Simulation summary

W/o-Hf0.5Zr0.5O2/W stack in short circuit ((001)-oriented Pca2_1 film, (110)-oriented metal), 8 cation planes thick, ordered alloy, at +2% biaxial strain, bcc W strained to fit the film, abrupt single-domain model, polarization counted from cubic fluorite / PBEsol on r2SCAN+rVV10 geometries (remark: the same calculation in r2SCAN+rVV10 missed its lab check; includes any change in the interface's bonding) / change in electron barrier height on polarisation reversal (pointing away from the electrode minus towards it): -0.31 eV
short-circuited W(111)/ZrO2(111)/W(111) capacitor with the film in the ferroelectric Pca2_1 phase, 6 cation planes thick, bcc W strained to fit the film, abrupt single-domain model, polarization counted from cubic fluorite / RPBE on r2SCAN+rVV10 geometries (remark: the same calculation in r2SCAN+rVV10 missed its lab check; the electrode is strained by up to 7.2%; includes any change in the interface's bonding) / change in electron barrier height on polarisation reversal (pointing away from the electrode minus towards it): -0.16 eV
VN/o-HfO2/VN stack in short circuit ((001)-oriented Pca2_1 film, N-terminated (111) electrodes), 8 cation planes thick, rock-salt VN strained to fit the film, abrupt single-domain model, polarization counted from cubic fluorite / spin-polarized r2SCAN+rVV10 on geometries relaxed without spin (remark: the same calculation in r2SCAN+rVV10 missed its lab check; an electrode reconstructed; includes any change in the interface's bonding) / change in electron barrier height on polarisation reversal (pointing away from the electrode minus towards it): -1.58 eV
capacitor at V = 0 (film: wurtzite Al0.75Sc0.25N (0001), both electrodes: ZrN (111) with N termination), 8 cation planes thick, ordered alloy with zigzag chains of the rarer cation, rock-salt ZrN strained to fit the film, single domain / PBEsol with a finer k-mesh on r2SCAN+rVV10 geometries (remark: the same calculation in r2SCAN+rVV10 missed its lab check; an electrode reconstructed; an interface reacted; includes any change in the interface's bonding) / change in electron barrier height on polarisation reversal (pointing away from the electrode minus towards it): 0.50 eV
a shorted capacitor of polar (Pca21) Hf0.5Zr0.5O2 (111) between Ru(0001) electrodes, 6 cation planes thick, ordered alloy, hcp Ru strained to fit the film, abrupt single-domain model, polarization counted from cubic fluorite, with La in place of all the outermost cations and 1/2 O removed for each outermost cation at its top interface, at the top electrode / RPBE on r2SCAN+rVV10 geometries (remark: the same calculation in r2SCAN+rVV10 missed its lab check; includes any change in the interface's bonding) / change in electron barrier height on polarisation reversal (pointing away from the electrode minus towards it): 0.24 eV
a shorted capacitor of tetragonal (P4mm) BaTiO3 (001) between RuO2-ended SrRuO3(001) electrodes, 17 cation planes thick, ending in BaO, cubic perovskite SrRuO3 strained to fit the film, abrupt single-domain model, with Ca in place of all the outermost cations at its top interface, at the bottom electrode / RPBE on r2SCAN+rVV10 geometries (remark: the same calculation in r2SCAN+rVV10 missed its lab check; sensitive to spin; a band edge may be pinned at the Fermi level; a band edge is near the Fermi level in r2SCAN+rVV10, so carriers may spill into the film; includes any change in the interface's bonding) / change in electron barrier height on polarisation reversal (pointing away from the electrode minus towards it): 0.75 eV
shorted MIM structure with TiC(001) plates and a (001)-oriented P4mm BaTiO3 insulator, 16 cation planes thick, ending in TiO2 below and BaO above, rock-salt TiC strained to fit the film, abrupt single-domain model, at the bottom electrode / LDA on r2SCAN+rVV10 geometries (remark: the same calculation in r2SCAN+rVV10 missed its lab check; the electrode is strained by up to 8.2%; a band edge may be pinned at the Fermi level; sensitive to the k-mesh; carriers spilled into the film in r2SCAN+rVV10, so barriers and fields reflect a pinned band edge, not the interface; includes any change in the interface's bonding) / change in electron barrier height on polarisation reversal (pointing away from the electrode minus towards it): 0.78 eV
tetragonal P4mm PbTiO3(001) slab between two Ru-terminated RuAl(001) contacts held at the same potential, 17 cation planes thick, ending in TiO2, CsCl-type RuAl strained to fit the film, abrupt single-domain model / TASK on r2SCAN+rVV10 geometries (remark: the same calculation in r2SCAN+rVV10 missed its lab check; the electrode is strained by up to 8.0%; carriers spilled into the film in r2SCAN+rVV10, so barriers and fields reflect a pinned band edge, not the interface; includes any change in the interface's bonding) / change in electron barrier height on polarisation reversal (pointing away from the electrode minus towards it): 1.15 eV
ferroelectric orthorhombic (Pca2_1) Hf0.5Zr0.5O2 (001) film sandwiched between short-circuited LaO-terminated LaNiO3(001) electrodes, 8 cation planes thick, ordered alloy, cubic perovskite LaNiO3 strained to fit the film, abrupt single-domain model, polarization counted from cubic fluorite / PBEsol with a finer k-mesh on r2SCAN+rVV10 geometries (remark: the same calculation in r2SCAN+rVV10 missed its lab check; the electrode is strained by up to 6.2%; an electrode reconstructed; includes any change in the interface's bonding) / change in electron barrier height on polarisation reversal (pointing away from the electrode minus towards it): 0.30 eV
RuO2(110)/BaTiO3(001)/RuO2(110) capacitor (P4mm film, O-terminated electrodes) under short-circuit conditions, 11 cation planes thick, ending in BaO, rutile RuO2 strained to fit the film, single domain / RPBE on r2SCAN+rVV10 geometries (remark: the same calculation in r2SCAN+rVV10 missed its lab check; an interface reacted; sensitive to spin; includes any change in the interface's bonding) / change in electron barrier height on polarisation reversal (pointing away from the electrode minus towards it): 0.09 eV
tetragonal P4mm PbTiO3(001) slab between two Ni-terminated NiAl(001) contacts held at the same potential, 17 cation planes thick, ending in TiO2, CsCl-type NiAl strained to fit the film, abrupt single-domain model / r2SCAN+rVV10 (remark: this method missed its lab check; carriers spilled into the film in r2SCAN+rVV10, so barriers and fields reflect a pinned band edge, not the interface; includes any change in the interface's bonding) / change in electron barrier height on polarisation reversal (pointing away from the electrode minus towards it): 1.13 eV / ΔφBn on switching P from pointing toward the electrode to pointing away from it, scaled to the thick-film limit: 1.48 eV / λ_eff of the electrode/film interface: 0.072 Å
a shorted capacitor of tetragonal (P4mm) KNbO3 (001) between TiC(001) electrodes, 16 cation planes thick, ending in NbO2 below and KO above, rock-salt TiC strained to fit the film, abrupt single-domain model, at the top electrode / LDA on r2SCAN+rVV10 geometries (remark: the same calculation in r2SCAN+rVV10 missed its lab check; the electrode is strained by up to 8.1%; sensitive to the k-mesh; carriers spilled into the film in r2SCAN+rVV10, so barriers and fields reflect a pinned band edge, not the interface; includes any change in the interface's bonding) / change in electron barrier height on polarisation reversal (pointing away from the electrode minus towards it): 0.58 eV
a shorted capacitor of tetragonal (P4mm) PbTiO3 (001) between Ir-ended IrAl(001) electrodes, 17 cation planes thick, ending in PbO, CsCl-type IrAl strained to fit the film, abrupt single-domain model / r2SCAN+rVV10 (remark: this method missed its lab check; the electrode is strained by up to 8.3%; sensitive to the k-mesh; includes any change in the interface's bonding) / change in electron barrier height on polarisation reversal (pointing away from the electrode minus towards it): 0.00 eV / ΔφBn on switching P from pointing toward the electrode to pointing away from it, scaled to the thick-film limit: 0.00 eV / λ_eff of the electrode/film interface: 0.000 Å
(0001)-oriented wurtzite Al0.67Sc0.33N between shorted (110)-oriented tantalum electrodes, 8 cation planes thick, ordered alloy with zigzag chains of the rarer cation, bcc Ta strained to fit the film, single domain / RPBE on r2SCAN+rVV10 geometries (remark: the same calculation in r2SCAN+rVV10 missed its lab check; the electrode is strained by up to 5.2%; an interface reacted; includes any change in the interface's bonding) / change in electron barrier height on polarisation reversal (pointing away from the electrode minus towards it): -0.08 eV
capacitor at V = 0 (film: wurtzite Al0.67Sc0.33N (0001), both electrodes: TaN (111) with N termination), 8 cation planes thick, ordered alloy with zigzag chains of the rarer cation, rock-salt TaN strained to fit the film, abrupt single-domain model / RPBE on r2SCAN+rVV10 geometries (remark: the same calculation in r2SCAN+rVV10 missed its lab check; the electrode is strained by up to 5.4%; an electrode reconstructed; includes any change in the interface's bonding) / change in electron barrier height on polarisation reversal (pointing away from the electrode minus towards it): 0.06 eV
short-circuited Ta(001)/Hf0.5Zr0.5O2(001)/Ta(001) capacitor with the film in the ferroelectric Pca2_1 phase, 8 cation planes thick, ordered alloy, bcc Ta strained to fit the film, abrupt single-domain model, polarization counted from cubic fluorite / spin-polarized r2SCAN+rVV10 on geometries relaxed without spin (remark: the same calculation in r2SCAN+rVV10 missed its lab check; includes any change in the interface's bonding) / change in electron barrier height on polarisation reversal (pointing away from the electrode minus towards it): 0.36 eV